Calculated properties

MnZnTe2 (#160)
functional: r²SCAN
remark: not the ground state
largest local spin magnetic moment μ_spin: 4.320 μ_B